Computed values

As1 S2 Sr4 [Cmcm]; r²SCAN+rVV10; field gradient Vzz (As): -9.65 ×10²¹ V/m²; field gradient's asymmetry (As): 0.88; quadrupole coupling size (As): 72.6 MHz; highest NQR line (As): 40.7 MHz; field gradient Vzz (S): 0.45 ×10²¹ V/m²; field gradient's asymmetry (S): 0.54
Cr1 Se5 Zn4 [Cm]; r²SCAN; field gradient Vzz (Cr): -2.36 ×10²¹ V/m²; field gradient's asymmetry (Cr): 0.50; quadrupole coupling size (Cr): 8.58 MHz; highest NQR line (Cr): 4.46 MHz
Ti6CBr12 [P-1]; r²SCAN+U+rVV10; field gradient Vzz (C): 0.90 ×10²¹ V/m²; field gradient's asymmetry (C): 0.82
F6 Pt1 Sr1 [R-3]; r²SCAN; field gradient Vzz (Sr): -0.92 ×10²¹ V/m²; field gradient's asymmetry (Sr): 0.00; quadrupole coupling size (Sr): 6.76 MHz; highest NQR line (Sr): 1.13 MHz; field gradient Vzz (F): 21.2 ×10²¹ V/m²; field gradient's asymmetry (F): 0.06
Co1 Cr1 Ga2 Ir2 Ti2 [P-4m2]; r²SCAN; field gradient Vzz (Ga): -0.93 ×10²¹ V/m²; field gradient's asymmetry (Ga): 0.65; quadrupole coupling size (Ga): 3.86 MHz; highest NQR line (Ga): 2.06 MHz
Al3 Ca3 O14 Si2 Ta1 [P321]; r²SCAN; field gradient Vzz (Ca): -1.61 ×10²¹ V/m²; field gradient's asymmetry (Ca): 0.51; quadrupole coupling size (Ca): 1.58 MHz; highest NQR line (Ca): 0.330 MHz; field gradient Vzz (Al): -1.91 ×10²¹ V/m²; field gradient's asymmetry (Al): 0.01
Ag1 Cl6 In1 Rb2 [R-3]; r²SCAN+rVV10; field gradient Vzz (Rb): 1.02 ×10²¹ V/m²; field gradient's asymmetry (Rb): 0.00; quadrupole coupling size (Rb): 3.30 MHz; highest NQR line (Rb): 1.65 MHz; field gradient Vzz (Ag): 0.75 ×10²¹ V/m²; field gradient's asymmetry (Ag): 0.00
Ag1 Br4 Hg1 K1 [P21/m]; r²SCAN+rVV10; field gradient Vzz (K): -0.69 ×10²¹ V/m²; field gradient's asymmetry (K): 0.01; quadrupole coupling size (K): 1.01 MHz; highest NQR line (K): 0.505 MHz; field gradient Vzz (Ag): -3.70 ×10²¹ V/m²; field gradient's asymmetry (Ag): 0.63
Ga1 Mo2 Ti1 [Ama2]; r²SCAN; field gradient Vzz (Ti): 0.49 ×10²¹ V/m²; field gradient's asymmetry (Ti): 0.49; quadrupole coupling size (Ti): 2.92 MHz; highest NQR line (Ti): 0.610 MHz; field gradient Vzz (Ga): -0.49 ×10²¹ V/m²; field gradient's asymmetry (Ga): 0.23
Ag1 Gd1 S3 Yb1 [C2/m]; r²SCAN; field gradient Vzz (Ag): -7.04 ×10²¹ V/m²; field gradient's asymmetry (Ag): 0.11; field gradient Vzz (Gd): -2.67 ×10²¹ V/m²; field gradient's asymmetry (Gd): 0.56; quadrupole coupling size (Gd): 82.1 MHz; highest NQR line (Gd): 43.1 MHz
Br8 Ge3 Li2 [C2/m]; r²SCAN+rVV10; field gradient Vzz (Li): -0.011 ×10²¹ V/m²; field gradient's asymmetry (Li): 0.92; quadrupole coupling size (Li): 0.010 MHz; highest NQR line (Li): 0.006 MHz
SrGeSe2 [C2/c]; r²SCAN+rVV10; field gradient Vzz (Sr): 1.74 ×10²¹ V/m²; field gradient's asymmetry (Sr): 0.30; quadrupole coupling size (Sr): 12.9 MHz; highest NQR line (Sr): 2.13 MHz; field gradient Vzz (Ge): 10.7 ×10²¹ V/m²; field gradient's asymmetry (Ge): 0.42
Pt1 Y1 Zr1 [Pnma]; r²SCAN; field gradient Vzz (Y): -2.93 ×10²¹ V/m²; field gradient's asymmetry (Y): 0.27; field gradient Vzz (Zr): 5.35 ×10²¹ V/m²; field gradient's asymmetry (Zr): 0.30; quadrupole coupling size (Zr): 22.8 MHz; highest NQR line (Zr): 6.72 MHz
Y2Pd4GeSi3 [P-4m2]; r²SCAN; field gradient Vzz (Y): 2.74 ×10²¹ V/m²; field gradient's asymmetry (Y): 0.20; field gradient Vzz (Ge): -8.76 ×10²¹ V/m²; field gradient's asymmetry (Ge): 0.00; quadrupole coupling size (Ge): 41.5 MHz; highest NQR line (Ge): 6.92 MHz
As1 Pd6 Zn1 [P4/mmm]; r²SCAN; field gradient Vzz (Zn): 0.50 ×10²¹ V/m²; field gradient's asymmetry (Zn): 0.00; quadrupole coupling size (Zn): 1.48 MHz; highest NQR line (Zn): 0.445 MHz; field gradient Vzz (As): 1.10 ×10²¹ V/m²; field gradient's asymmetry (As): 0.00
Zr3PtC [Cmcm]; r²SCAN; field gradient Vzz (C): 0.39 ×10²¹ V/m²; field gradient's asymmetry (C): 0.66
Mg6 Pd5 Sb1 [Immm]; r²SCAN; field gradient Vzz (Sb): 7.66 ×10²¹ V/m²; field gradient's asymmetry (Sb): 0.47; quadrupole coupling size (Sb): 101 MHz; highest NQR line (Sb): 29.0 MHz
La2 Ni3 [Immm]; r²SCAN; field gradient Vzz (La): 7.70 ×10²¹ V/m²; field gradient's asymmetry (La): 0.78; quadrupole coupling size (La): 38.4 MHz; highest NQR line (La): 7.68 MHz
C2 Rh1 Sr2 [P-3m1]; r²SCAN; field gradient Vzz (C): -4.43 ×10²¹ V/m²; field gradient's asymmetry (C): 0.00
RbMnO4 [Pnma]; r²SCAN; field gradient Vzz (Rb): 2.44 ×10²¹ V/m²; field gradient's asymmetry (Rb): 0.85; quadrupole coupling size (Rb): 7.89 MHz; highest NQR line (Rb): 4.40 MHz; field gradient Vzz (Mn): -0.55 ×10²¹ V/m²; field gradient's asymmetry (Mn): 0.25
C1 Co1 Na3 O7 P1 [P21]; r²SCAN+U; field gradient Vzz (P): 0.34 ×10²¹ V/m²; field gradient's asymmetry (P): 0.95
Rh5 V2 W1 [Pbam]; r²SCAN; field gradient Vzz (V): 0.37 ×10²¹ V/m²; field gradient's asymmetry (V): 0.21; quadrupole coupling size (V): 0.467 MHz; highest NQR line (V): 0.100 MHz; field gradient Vzz (W): -5.59 ×10²¹ V/m²; field gradient's asymmetry (W): 0.95
Bi2 F8 Zn1 [C2/m]; r²SCAN; field gradient Vzz (Bi): -17.5 ×10²¹ V/m²; field gradient's asymmetry (Bi): 0.11; quadrupole coupling size (Bi): 178 MHz; highest NQR line (Bi): 29.7 MHz; field gradient Vzz (Zn): -3.49 ×10²¹ V/m²; field gradient's asymmetry (Zn): 0.18
In1 S3 Y1 [P21/m]; r²SCAN+rVV10; field gradient Vzz (Y): 3.95 ×10²¹ V/m²; field gradient's asymmetry (Y): 0.38; field gradient Vzz (In): 11.6 ×10²¹ V/m²; field gradient's asymmetry (In): 0.70; quadrupole coupling size (In): 216 MHz; highest NQR line (In): 34.6 MHz